Calculated properties

Q: What does r²SCAN give for InNbB2O6 (Pmn2_1, No. 31) (remark: signs depend on the cell's orientation)?
A: The ions' part of the Pockels coefficient (r51) is -11.2 pm/V, the ions' part of the Pockels coefficient (r33) is -4.28 pm/V, the ions' part of the Pockels coefficient (r42) is -1.72 pm/V, the ions' part of the Pockels coefficient (r23) is 1.10 pm/V and the ions' part of the Pockels coefficient (r13) is 0.57 pm/V.

Task: estimate the r²SCAN result for Sr4LaO(BO3)3 (Cm) (remark: signs depend on the cell's orientation).
Answer: ions' part of the Pockels coefficient (r33) 1.00 pm/V, ions' part of the Pockels coefficient (r53) 0.86 pm/V, ions' part of the Pockels coefficient (r62) -0.50 pm/V, ions' part of the Pockels coefficient (r42) -0.57 pm/V, ions' part of the Pockels coefficient (r21) -0.29 pm/V and ions' part of the Pockels coefficient (r31) 0.45 pm/V

Q: What does r²SCAN and r²SCAN+rVV10 give for MgHg2S3 (Cmc21) (remark: signs depend on the cell's orientation)?
A: The ions' part of the Pockels coefficient (r33) is -6.80 pm/V, the ions' part of the Pockels coefficient (r23) is 3.75 pm/V, the ions' part of the Pockels coefficient (r42) is 2.31 pm/V, the ions' part of the Pockels coefficient (r51) is 2.22 pm/V and the ions' part of the Pockels coefficient (r13) is 1.90 pm/V.

Task: estimate the r²SCAN and r²SCAN+rVV10 result for boron nitride (Fmm2, No. 42) (remark: signs depend on the cell's orientation).
Answer: ions' part of the Pockels coefficient (r33) -1.30 pm/V, ions' part of the Pockels coefficient (r13) 1.25 pm/V, ions' part of the Pockels coefficient (r51) 1.24 pm/V, ions' part of the Pockels coefficient (r23) 0.25 pm/V and ions' part of the Pockels coefficient (r42) 0.14 pm/V